Q: What does rev-vdW-DF2 give for CCNH2_ads on cobalt (0001)?
A: The d_min(C–Co), adsorbate C to surface Co is 1.85 Å, the carbon–carbon bond length in the adsorbate is 1.40 Å, the adsorbate C–N bond length is 1.35 Å and the maximum N-H bond length within the adsorbate is 1.02 Å.